formula  case  theory  remark  binding energy offset of the zirconium 3d5/2 photoemission peak from the substrate's own peak [eV]
clean monoclinic ZrO2(-111) surface  surface Zr atom (bonded to 6 O, and to Cl of the adsorbate; 1.0 Å below the adsorbate-free surface's top heavy atom; one of 2 alike) beside intact adsorbed MoO2Cl2, coverage 0.75 per nm²  PBEsol ΔSCF on r2SCAN+rVV10 geometries  its lab check passed, but had no case like this; at best metastable, as a reacted form is lower; less sure for a transition metal in a compound  0.03